Computed values

Calculations on a neutral Sn-site vacancy (V_{Sn}) (next to 2 Ge and 2 Si) in Sn3GeSi2 in I-4m2 (30-atom cell, from the pure elements) with r²SCAN (remark: doubtful: it includes the strain energy of another functional's geometry) yield an E_form of 3.57 eV. Calculations on a neutral Si-site vacancy (V_{Si}) in AlCoSi in F-43m (24-atom cell, from the pure elements) with HSE (remark: doubtful: it includes the strain energy of another functional's geometry) yield an E_form of 3.13 eV. Calculations on a (11-20) slab of Cd4NaAs3 in R-3m (11.1 Å film) with HSE yield a conduction band minimum below the vacuum level of 4.46 eV. With HISS, we obtain for Cd2HgSeTe2 in P3m1 a calculated largest energy gap near the Fermi level of 0.643 eV and a calculated ε(lowest unoccupied) − ε(highest occupied) of 0.643 eV.